{"formula": "amorphous indium zinc oxide with an atomic In:Zn ratio of 1:3", "case": "O atom (bonded to 2 In and 1 Zn at 1.95 to 2.13 Å), pristine, quenched model 6", "xc": "r²SCAN with semicore states", "remark": "such values missed their lab check; a learned potential made the glass", "¹⁷O quadrupole coupling constant (C_Q) [MHz]": 3.90}